First-principles data

At the r²SCAN level, tetragonal CaRhCoP2 (space group #119) (under 12 GPa) shows a cell volume per atom of 13.8 Å3/atom.
At the GGA-PBEsol level, tetragonal GdPt3Ge (space group #99) shows a formation enthalpy of -0.91 eV atom⁻¹.